Computed values

## Y2PtTe (R3m)
PET-OMAD-S (machine-learned potential) results
enthalpy of formation: -1.26 eV/atom

## Sr4O3F2 (C2/m)
EV93 results
calculated E_gap: 3.81 eV

## LiTlCl4 (C2/m), 2D sheet, 1 monolayer
TASK results
calculated Eg (direct): 3.356 eV

## AsP5, neutral P-on-As antisite in a sheet, 30-atom cell, As-rich
BEEF-vdW results
formation energy: -0.28 eV

## ordered Mg0.5Zn0.5S0.625Te0.375 (P3m1), neutral antisite zinc on the tellurium sublattice (site 2 of 3), cell size N_atoms = 64
HSE results
mean outward relaxation of the nearest neighbours around the defect: -0.042 Å
displacement d_max of the most displaced host atom: 0.206 Å

## Cd2Hg4Se3Te3 (Cm), neutral Hg vacancy (next to 1 Se and 3 Te), 36-atom cell, from the pure elements
GGA-PBEsol results
formation energy: 1.71 eV

## ordered HgSi0.75Ge0.25S (Cm)
PET-OMAD-S (machine-learned potential) results
enthalpy of formation: -0.13 eV/atom

## VPt2Pd (P4/mmm), neutral missing palladium atom, 32-atom simulation cell, with respect to the elemental phases
vdW-DF2 results
remark: doubtful: it includes the strain energy of another functional's geometry
formation energy: -0.09 eV

## MgZr2 (C2/m)
GGA-PBEsol results
remark: doubtful: it relaxed to a cell whose proportions differ from the given one's by over 8%
enthalpy of formation: 0.04 eV/atom

## LiBaGaP2(110) slab (C2/m), 7.6 Å slab
DFT-LDA results
remark: doubtful: it includes the strain energy of another functional's geometry
surface formation energy: 1.03 J m-2

## LiN3 (R-3m), substitutional oxygen on the nitrogen site (1-fold site), site fraction 1/24
RS-DDH results
total spin moment per cell: 1 Bohr magnetons

## AgGaSSe (I212121), substitutional antimony on the selenium site, dopant: Sb, 10%
HSE results
calculated HOMO-LUMO energy gap ΔEHL: 0.796 eV
total spin moment per cell: 1 Bohr magnetons
maximum site-projected spin moment: 0.397 Bohr magnetons

## Hf2TaS5Te (P1)
rVV10 results
DOS within ~0.4 eV of EF: 0.366 states/eV per atom

## La2Zr3Zn2 (R3m)
GGA-PBEsol results
remark: without LO-TO splitting
ω_max(Γ): 207 cm-1

## V2Ir3Al (P4/mmm)
r²SCAN results
atomic volume: 13.6 Å³/atom

## In5Al2As7 (P1), Cd substituting for Al (site 2 of 2), 1 in 4
r²SCAN+rVV10 results
calculated max. energy gap near EF: 0.531 eV
calculated HOMO-LUMO energy gap ΔEHL: 0.000 eV

## ordered CdS0.625Te0.375 (Cm), substitutional phosphorus on the sulfur site (site 5 of 5), site fraction 1/10
r²SCAN results
cell length a: 28.81 Å
b lattice parameter: 4.276 Å
unit cell dimension c: 7.499 Å
avg. dopant–NN distance (4 neighbors): 2.496 Å
ΔV_atom/V_atom: -0.179 %

## MnP-type IrSi (Pnma)
vdW-DF-cx results
remark: doubtful: it includes the strain energy of another functional's geometry
enthalpy of formation: -0.68 eV/atom
experimental value: formation enthalpy -134 kJ/mol (298 K)

## LaCu6In6 (C2/m)
BLYP results
DOS within ~0.4 eV of EF: 0.293 states/eV per atom

## Co11Pb5 (Pm-3m)
HSE results
DOS within ~0.4 eV of EF: 0.524 states/eV per atom
DOS spin polarization near EF: -60.96 %
maximum site-projected spin moment: 1.992 Bohr magnetons

## Ge3C (Imm2), (010) surface, 11.8 Å film
GGA-PBEsol results
remark: doubtful
DOS within ~0.2 eV of EF: 0.382 states/eV per atom

## Cs2NaFeH6 (P-3m1)
PET-OMat-S (machine-learned potential) results
enthalpy of formation: -0.16 eV/atom

## NaTl2AlF6 (Fm-3m), neutral antisite thallium on the aluminum sublattice, cell size N_atoms = 40
r²SCAN+D3(BJ)-ATM results
calculated max. energy gap near EF: 3.766 eV
calculated HOMO-LUMO energy gap ΔEHL: 3.766 eV

## VSnS4 (C2/m), 2D sheet, 1 monolayer
HISS results
remark: doubtful: the cells may be in different spin or electronic states, so their differences needn't come from the stated change
maximum site-projected spin moment: 1.086 Bohr magnetons